DFT results

- Ru2Al3 (I4/mmm, #139), S diffusing interstitially: RPBE on rescaled r2SCAN geometries (remark: not checked against measurements) diffusion barrier in the (001) plane without zero-point correction 2.14 eV, diffusion barrier in the (001) plane with r2SCAN zero-point correction 2.12 eV
- MoSi2 (I4/mmm), Cl migration by the interstitial mechanism, on the way Cl takes a site of Si and pushes that atom out: PBEsol on rescaled r2SCAN geometries (remark: not checked against measurements) diffusion barrier in the (001) plane without zero-point correction 1.50 eV, diffusion barrier in the (001) plane with r2SCAN zero-point correction 1.47 eV
- Ti3SiC2 (P63/mmc, #194), H diffusing interstitially: RPBE on rescaled r2SCAN geometries (remark: not checked against measurements) diffusion barrier in the (001) plane without zero-point correction 0.34 eV, diffusion barrier in the (001) plane with r2SCAN zero-point correction 0.33 eV
- IrSi (Pnma, #62), Br diffusing interstitially, resting state: Br_Si + kicked-out Si: r2SCAN+rVV10 on rescaled r2SCAN geometries (remark: not checked against measurements; the lowest interstitial has a host atom off its site, which may take a high barrier to reach; the small cell strains the interstitial, raising its energy; the small cell strains the saddle, raising its energy) diffusion barrier in the (001) plane without zero-point correction 1.61 eV, diffusion barrier in the (001) plane with r2SCAN zero-point correction 1.61 eV
- Zr (P63/mmc), B migration by the interstitial mechanism: r²SCAN (remark: this method missed its lab check on diffusivities) diffusion barrier in the (001) plane without zero-point correction 1.55 eV, (001) in-plane migration barrier with zero-point correction 1.51 eV
- Ni2Si (Pnma), S migration by the interstitial mechanism: r²SCAN (remark: not checked against measurements; the small cell strains the interstitial, raising its energy; the small cell strains the saddle, raising its energy; an unconverged hop may be higher) diffusion barrier in the (001) plane without zero-point correction 0.47 eV, (001) in-plane migration barrier with zero-point correction 0.46 eV
- Co (P63/mmc, #194), P diffusing interstitially, FM spin configuration: PBEsol on rescaled RPBE geometries (remark: not checked against measurements) diffusion barrier in the (001) plane without zero-point correction 0.35 eV, in-plane migration barrier in the (001) plane, ZPE-corrected with RPBE 0.33 eV
- VSi2 (P6222), C migration by the interstitial mechanism: RPBE on rescaled r2SCAN geometries (remark: not checked against measurements; reaching this path from the most stable site may cost more; by separate channels that join only at a higher energy) diffusion barrier in the (001) plane without zero-point correction 0.89 eV, diffusion barrier in the (001) plane with r2SCAN zero-point correction 0.88 eV
- NbSi2 (P6222), C migration by the interstitial mechanism: PBEsol on rescaled r2SCAN geometries (remark: not checked against measurements; by separate channels that join only at a higher energy) diffusion barrier in the (001) plane without zero-point correction 0.95 eV, diffusion barrier in the (001) plane with r2SCAN zero-point correction 0.94 eV